DFT results

Crystal; Symmetry; Method; Result
ZrPd4Pt3; Immm; r2SCAN meta-GGA; "CIELAB lightness L* 85; redness (a*) -1; b* coordinate in CIELAB colour space 8; C* 8"
LaVSi; P4/nmm, tetragonal; r2SCAN meta-GGA; formation energy -0.50 eV per atom
Ti5Ga3S; P63/mcm, hexagonal; r2SCAN meta-GGA; DOS at the Fermi level 0.57 per eV per atom
Ba2Mg7; R-3m, rhombohedral; r2SCAN meta-GGA; "plasma frequency ω_p 2.98 eV; rms electron group velocity at E_F 3.88 ×10⁵ m/s; ρλ 23.7 ×10⁻¹⁶ Ω m²; ω_p,min 2.56 eV; max. plasma freq. 3.17 eV; electrical resistivity times electron mean free path (ρ·λ) for transport along the best axis 22.0 ×10⁻¹⁶ Ω m²"
Rb4AgAuSb2; C2/m, monoclinic; r2SCAN+rVV10; "n-type DOS effective mass 0.46 m0; conduction-band effective DOS at 300 K 7.8e+18 cm^-3; gap to the next-higher conduction band 0.33 eV; m_h* 2.9 m0; m_h* (DOS) 6.3 m0; valence band effective density of states N_v at 300 K 4e+20 cm^-3"
Mg2FeGe2; C2/m; r2SCAN meta-GGA; computed VBM–CBM gap 0.00 eV
YbNiB4; Pbam, orthorhombic; r2SCAN meta-GGA; "electric field gradient V_zz at Ni 4.14 ×10²¹ V/m²; asymmetry parameter of the electric field gradient at Ni 0.22; size of the Ni NMR quadrupolar coupling C_Q 16.2 MHz; highest ν_NQR(Ni) 8.18 MHz"
LaGaSe3; C2/m; r2SCAN+rVV10; "4p-projected electron count per Se site in the occupied bands 4.6; mean energy of the filled selenium 4p states measured from the valence band edge -2.22 eV"
Ba7Pd5; C2/m, monoclinic; r2SCAN meta-GGA; "Ba-5d N(E_F) per eV per Ba atom 0.56; Pd-4d N(E_F) per eV per Pd atom 0.044"
La4IrTe2S; P2/m, monoclinic; r2SCAN+rVV10; average interband dielectric loss factor ε″ over the 800–2500 nm band 11
Y2CuAl; Amm2; r2SCAN meta-GGA; "average atomic basin volume of yttrium from Bader analysis 18.7 Å3; average atomic basin volume of copper from Bader analysis 28.1 Å3; average atomic basin volume of aluminum from Bader analysis 27.9 Å3"
C14H26CdN2O12; P-1, triclinic; r2SCAN+rVV10; "stiffness coefficient c24 0.8 GPa; stiffness coefficient c25 -5.0 GPa; stiffness coefficient c26 5.2 GPa; stiffness coefficient c34 -17.5 GPa; stiffness coefficient c35 -12.2 GPa; stiffness coefficient c36 9.0 GPa"